Crystal  Space group  System  Theory  Remark  Result
WMoS2Se2  P-6m2, #187  (0001) plane strained biaxially by +3%, remaining dimensions unchanged  GFN1-xTB (tight binding)  doubtful: it relaxed to a cell whose proportions differ from the given one's by over 8%  energy relative to the unstrained structure 19.06 meV per atom; half-trace of the in-plane stress tensor (compression negative) 5.312 GPa
tsumoite (BiTe)  -  (0001) biaxial strain, ε = -1.2%  PET-OMAD-S+D3(BJ) (machine-learned potential)  -  energy relative to the unstrained structure 1.070 meV per atom; half-trace of the in-plane stress tensor (compression negative) -0.485 GPa
ordered Mg0.5Zn0.5O  P3m1, #156  (0001) biaxial strain, ε = -0.8%  rigid-ion Morse (force field)  -  energy relative to the unstrained structure 0.770 meV per atom; half-trace of the in-plane stress tensor (compression negative) -1.319 GPa
ordered MnSe0.5Te0.5  P2/m, #10  ε = +3% along [001], all other strain components zero  PET-OMat-S (machine-learned potential)  -  energy relative to the unstrained structure 4.938 meV per atom; uniaxial stress (tension positive) 2.244 GPa
Mg4SnGeSi2N8  P1, #1  +2% [001] uniaxial strain  MACE-MPA-0 (machine-learned potential)  -  energy relative to the unstrained structure 2.712 meV per atom; uniaxial stress (tension positive) 3.491 GPa
HgCl  I4/mmm, #139  (100) biaxial strain, ε = -2%  rev-vdW-DF2  -  energy relative to the unstrained structure 2.565 meV per atom; half-trace of the in-plane stress tensor (compression negative) -0.731 GPa
MgCdZn2O4  Pm, #6  +1% [001] uniaxial strain  MACE-MPA-0 (machine-learned potential)  -  energy relative to the unstrained structure 0.398 meV per atom; uniaxial stress (tension positive) 0.963 GPa
CuPt-ordered InAs0.5Sb0.5  R3m, #160  (10-10) biaxial strain, ε = +0.75%  GGA-PBEsol  -  energy relative to the unstrained structure 0.917 meV per atom; half-trace of the in-plane stress tensor (compression negative) 0.637 GPa
Mo6CoIr  Pm-3, #200  (111) biaxial strain, ε = +0.75%  PET-OMat-S (machine-learned potential)  -  energy relative to the unstrained structure 1.790 meV per atom; half-trace of the in-plane stress tensor (compression negative) 2.510 GPa
Li2CdSiSe4  I-4  +2.4% biaxial strain in the (001) plane  PET-OMat-S (machine-learned potential)  -  energy relative to the unstrained structure 3.196 meV per atom; half-trace of the in-plane stress tensor (compression negative) 0.817 GPa
Sn3S4Se2  Cm, #8  (001) biaxial strain, ε = -2.25%  PET-OMAD-S+D3(BJ) (machine-learned potential)  -  energy relative to the unstrained structure 9.740 meV per atom; half-trace of the in-plane stress tensor (compression negative) -3.340 GPa
ScInN2  C2/m  +2.25% shear strain between [001] and [010]  GGA-PBEsol  -  energy relative to the unstrained structure 2.145 meV per atom; shear stress 2.578 GPa